BrClI2Li4 [I-4]; r²SCAN+rVV10; enthalpy of formation -1.6 eV atom⁻¹